DFT results

HgPuRuO6 (C2/c, #15)
functional: r²SCAN+U
4d orbital population per Ru atom (occupied states): 5.6
occupied Ru 4d band center relative to the valence band maximum: -4.23 eV
2p orbital population per O atom (occupied states): 4.7
occupied O 2p band center relative to the valence band maximum: -3.23 eV

ZnMnSnF6 (P-31c, #163)
functional: r²SCAN+U
3d orbital population per Zn atom (occupied states): 10
occupied Zn 3d band center relative to the valence band maximum: -5.00 eV
3d orbital population per Mn atom (occupied states): 5.1
occupied Mn 3d band center relative to the valence band maximum: -2.14 eV
5s orbital population per Sn atom (occupied states): 1.9
occupied Sn 5s band center relative to the valence band maximum: -3.78 eV

SrMg2InSn2 (P-3m1, #164)
functional: r2SCAN meta-GGA
5s orbital population per In atom (occupied states): 1.6
normalized first moment of the occupied In 5s projected density of states about EF: -5.02 eV
5p orbital population per In atom (occupied states): 2.3
normalized first moment of the occupied In 5p projected density of states about EF: -3.40 eV
5s orbital population per Sn atom (occupied states): 1.7
normalized first moment of the occupied Sn 5s projected density of states about EF: -6.98 eV

LaAgZn2 (F-43m)
functional: r2SCAN meta-GGA
5d orbital population per La atom (occupied states): 3.2
normalized first moment of the occupied La 5d projected density of states about EF: -1.89 eV
4f orbital population per La atom (occupied states): 0.2
normalized first moment of the occupied La 4f projected density of states about EF: -1.90 eV
4d orbital population per Ag atom (occupied states): 9.7
normalized first moment of the occupied Ag 4d projected density of states about EF: -4.99 eV

RbYbBr3 (Pnma, #62)
functional: r²SCAN+rVV10
4p orbital population per Rb atom (occupied states): 6.0
occupied Rb 4p band center relative to the valence band maximum: -13.09 eV
5d orbital population per Yb atom (occupied states): 1.0
occupied Yb 5d band center relative to the valence band maximum: -5.59 eV
4f orbital population per Yb atom (occupied states): 14
occupied Yb 4f band center relative to the valence band maximum: -0.07 eV

NiPdTe3 (Cmc21, #36)
functional: r2SCAN meta-GGA
5p orbital population per Te atom (occupied states): 4.2
normalized first moment of the occupied Te 5p projected density of states about EF: -3.89 eV

MgScVS4 (Imma, #74)
functional: r2SCAN meta-GGA
3d orbital population per Sc atom (occupied states): 1.6
3d orbital population per V atom (occupied states): 3.5
occupied V 3d band center relative to the valence band maximum: -1.62 eV
3p orbital population per S atom (occupied states): 5.0
occupied S 3p band center relative to the valence band maximum: -2.72 eV

SrAg5Zn2 (Immm, #71)
functional: r2SCAN meta-GGA
4d orbital population per Ag atom (occupied states): 9.9
normalized first moment of the occupied Ag 4d projected density of states about EF: -4.92 eV
3d orbital population per Zn atom (occupied states): 10
normalized first moment of the occupied Zn 3d projected density of states about EF: -7.63 eV

Y3RhAu (P21/c)
functional: r2SCAN meta-GGA
4d orbital population per Y atom (occupied states): 2.0
normalized first moment of the occupied Y 4d projected density of states about EF: -1.95 eV
4d orbital population per Rh atom (occupied states): 8.5
normalized first moment of the occupied Rh 4d projected density of states about EF: -2.63 eV
5d orbital population per Au atom (occupied states): 9.5
normalized first moment of the occupied Au 5d projected density of states about EF: -5.18 eV

Ba3Ga2GeSi (Imm2, #44)
functional: r2SCAN meta-GGA
4s orbital population per Ge atom (occupied states): 1.5
normalized first moment of the occupied Ge 4s projected density of states about EF: -8.00 eV
4p orbital population per Ge atom (occupied states): 3.7
normalized first moment of the occupied Ge 4p projected density of states about EF: -1.79 eV
3p orbital population per Si atom (occupied states): 3.6
normalized first moment of the occupied Si 3p projected density of states about EF: -1.81 eV

Li4PaSe4 (C2/m, #12)
functional: r2SCAN meta-GGA
6d orbital population per Pa atom (occupied states): 2.4
5f orbital population per Pa atom (occupied states): 1.8
occupied Pa 5f band center relative to the valence band maximum: -1.04 eV
4p orbital population per Se atom (occupied states): 4.9
occupied Se 4p band center relative to the valence band maximum: -3.03 eV

K3HCl2 (Immm, #71)
functional: r²SCAN+rVV10
3p orbital population per K atom (occupied states): 6.0
occupied K 3p band center relative to the valence band maximum: -12.83 eV
1s orbital population per H atom (occupied states): 1.6
occupied H 1s band center relative to the valence band maximum: -0.21 eV
3p orbital population per Cl atom (occupied states): 5.8
occupied Cl 3p band center relative to the valence band maximum: -2.51 eV

C12H16N2NiO8 (P-1, #2)
functional: r²SCAN+rVV10
2p orbital population per N atom (occupied states): 3.6
occupied N 2p band center relative to the valence band maximum: -5.16 eV
1s orbital population per H atom (occupied states): 0.5
occupied H 1s band center relative to the valence band maximum: -6.97 eV
3d orbital population per Ni atom (occupied states): 8.2
occupied Ni 3d band center relative to the valence band maximum: -1.40 eV

Y2MgCu3Ge4 (P-4m2, #115)
functional: r2SCAN meta-GGA
4p orbital population per Ge atom (occupied states): 3.4
normalized first moment of the occupied Ge 4p projected density of states about EF: -3.24 eV

RbBeSnBr5 (C2/c)
functional: r²SCAN+rVV10
4p orbital population per Rb atom (occupied states): 6.0
occupied Rb 4p band center relative to the valence band maximum: -10.33 eV
5s orbital population per Sn atom (occupied states): 1.9
occupied Sn 5s band center relative to the valence band maximum: -5.23 eV
5p orbital population per Sn atom (occupied states): 1.4
4p orbital population per Br atom (occupied states): 5.4

Li2AcUF8 (I-4, #82)
functional: r²SCAN+U
6d orbital population per Ac atom (occupied states): 0.8
occupied Ac 6d band center relative to the valence band maximum: -7.42 eV
5f orbital population per Ac atom (occupied states): 0.4
occupied Ac 5f band center relative to the valence band maximum: -6.86 eV
6d orbital population per U atom (occupied states): 0.9
occupied U 6d band center relative to the valence band maximum: -7.45 eV

Bi3AsTe3 (P21/m, #11)
functional: r²SCAN+rVV10
4p orbital population per As atom (occupied states): 3.7
occupied As 4p band center relative to the valence band maximum: -2.59 eV
5s orbital population per Te atom (occupied states): 1.9
occupied Te 5s band center relative to the valence band maximum: -10.55 eV
5p orbital population per Te atom (occupied states): 4.3
occupied Te 5p band center relative to the valence band maximum: -2.04 eV

Sc2ZrAs3 (Pnma, #62)
functional: r2SCAN meta-GGA
3d orbital population per Sc atom (occupied states): 1.8
normalized first moment of the occupied Sc 3d projected density of states about EF: -3.01 eV
4d orbital population per Zr atom (occupied states): 3.0
4s orbital population per As atom (occupied states): 1.6
normalized first moment of the occupied As 4s projected density of states about EF: -11.44 eV
4p orbital population per As atom (occupied states): 4.0

CoPtP (P4/nmm)
functional: r2SCAN meta-GGA
3d orbital population per Co atom (occupied states): 8.0
normalized first moment of the occupied Co 3d projected density of states about EF: -2.49 eV
5d orbital population per Pt atom (occupied states): 8.9
normalized first moment of the occupied Pt 5d projected density of states about EF: -4.19 eV
3p orbital population per P atom (occupied states): 3.6
normalized first moment of the occupied P 3p projected density of states about EF: -6.37 eV

Ca8As5Se (I-4, #82)
functional: r²SCAN+rVV10
4s orbital population per As atom (occupied states): 1.8
normalized first moment of the occupied As 4s projected density of states about EF: -9.33 eV
4p orbital population per As atom (occupied states): 4.9
normalized first moment of the occupied As 4p projected density of states about EF: -1.17 eV
4p orbital population per Se atom (occupied states): 5.4
normalized first moment of the occupied Se 4p projected density of states about EF: -2.83 eV

LiPdAlF6 (P-31c, #163)
functional: r2SCAN meta-GGA
4d orbital population per Pd atom (occupied states): 8.3
occupied Pd 4d band center relative to the valence band maximum: -1.10 eV
3p orbital population per Al atom (occupied states): 0.5
occupied Al 3p band center relative to the valence band maximum: -4.74 eV
2p orbital population per F atom (occupied states): 5.7
occupied F 2p band center relative to the valence band maximum: -3.43 eV

NaPbInTe3 (P21/m)
functional: r²SCAN+rVV10
6s orbital population per Pb atom (occupied states): 1.9
occupied Pb 6s band center relative to the valence band maximum: -7.29 eV
6p orbital population per Pb atom (occupied states): 1.8
5s orbital population per In atom (occupied states): 1.1
occupied In 5s band center relative to the valence band maximum: -6.18 eV
5p orbital population per In atom (occupied states): 1.7

PdSbAs2 (C2/m, #12)
functional: r2SCAN meta-GGA
4d orbital population per Pd atom (occupied states): 9.2
normalized first moment of the occupied Pd 4d projected density of states about EF: -3.46 eV
5s orbital population per Sb atom (occupied states): 1.8
normalized first moment of the occupied Sb 5s projected density of states about EF: -9.22 eV
5p orbital population per Sb atom (occupied states): 3.0
normalized first moment of the occupied Sb 5p projected density of states about EF: -3.49 eV

C4H5N3O2 (P21/c, #14)
functional: r²SCAN+rVV10
2p orbital population per C atom (occupied states): 2.4
occupied C 2p band center relative to the valence band maximum: -4.66 eV
1s orbital population per H atom (occupied states): 0.7
occupied H 1s band center relative to the valence band maximum: -5.24 eV
2p orbital population per O atom (occupied states): 4.4
occupied O 2p band center relative to the valence band maximum: -2.90 eV

KEuGe2O6 (C2/c, #15)
functional: r2SCAN meta-GGA
3p orbital population per K atom (occupied states): 6.0
occupied K 3p band center relative to the valence band maximum: -11.55 eV
5d orbital population per Eu atom (occupied states): 1.1
occupied Eu 5d band center relative to the valence band maximum: -2.81 eV
4f orbital population per Eu atom (occupied states): 6.2
occupied Eu 4f band center relative to the valence band maximum: -0.88 eV

spinel MgGa2O4
functional: r2SCAN meta-GGA
4s orbital population per Ga atom (occupied states): 0.5
occupied Ga 4s band center relative to the valence band maximum: -5.05 eV
4p orbital population per Ga atom (occupied states): 0.7
occupied Ga 4p band center relative to the valence band maximum: -3.03 eV
2p orbital population per O atom (occupied states): 5.1
occupied O 2p band center relative to the valence band maximum: -1.98 eV

Mn3ZnC2 (P63/mmc, #194)
functional: r2SCAN meta-GGA
3d orbital population per Mn atom (occupied states): 5.6
normalized first moment of the occupied Mn 3d projected density of states about EF: -3.09 eV
3d orbital population per Zn atom (occupied states): 10
normalized first moment of the occupied Zn 3d projected density of states about EF: -7.34 eV
2p orbital population per C atom (occupied states): 3.4
normalized first moment of the occupied C 2p projected density of states about EF: -5.11 eV

Ti5CuZn4 (Pmma, #51)
functional: r2SCAN meta-GGA
3d orbital population per Ti atom (occupied states): 3.1
normalized first moment of the occupied Ti 3d projected density of states about EF: -1.54 eV
3d orbital population per Cu atom (occupied states): 9.6
normalized first moment of the occupied Cu 3d projected density of states about EF: -3.36 eV
3d orbital population per Zn atom (occupied states): 9.9
normalized first moment of the occupied Zn 3d projected density of states about EF: -7.38 eV

AgBi3O6 (P21/c, #14)
functional: r2SCAN meta-GGA
2p orbital population per O atom (occupied states): 5.0
occupied O 2p band center relative to the valence band maximum: -2.88 eV

Tm4Mn4Sn7 (I4/mmm, #139)
functional: r2SCAN meta-GGA
5p orbital population per Sn atom (occupied states): 3.1
normalized first moment of the occupied Sn 5p projected density of states about EF: -2.81 eV

YPd14Sn (P4/mmm, #123)
functional: r2SCAN meta-GGA
4d orbital population per Y atom (occupied states): 1.9
normalized first moment of the occupied Y 4d projected density of states about EF: -3.12 eV
4d orbital population per Pd atom (occupied states): 9.3
normalized first moment of the occupied Pd 4d projected density of states about EF: -2.50 eV
5s orbital population per Sn atom (occupied states): 1.3
normalized first moment of the occupied Sn 5s projected density of states about EF: -8.23 eV

C17H17ClO4 (P-1, #2)
functional: r²SCAN+rVV10
2p orbital population per C atom (occupied states): 2.7
occupied C 2p band center relative to the valence band maximum: -5.22 eV
1s orbital population per H atom (occupied states): 0.6
occupied H 1s band center relative to the valence band maximum: -5.57 eV
2p orbital population per O atom (occupied states): 4.4
occupied O 2p band center relative to the valence band maximum: -4.89 eV